First-principles data

HSE06 on r²SCAN geometries run on reduced-density amorphous InGaZnO4 (ρ = 5.24 g cm⁻³), In atom (neighbours O at 2.00, 2.06, 2.11 and 2.14 Å; nearest metal Zn at 2.91 Å; 2.48 Å from the defect) at an O vacancy (charge +1; the missing O was bonded to 2 In and 1 Zn; nearest metals Zn at 1.9 Å, In at 2.3 Å, In at 2.5 Å, Ga at 3.1 Å and Ga at 3.8 Å) (remark: a learned potential made the glass; this form is never the stable one in HSE06) finished: site-projected s spin magnetisation (PAW sphere) = 0.004 electrons, atomic p spin population (PAW sphere) = 0.002 electrons, d-projected spin population within the atomic PAW sphere = 0.002 electrons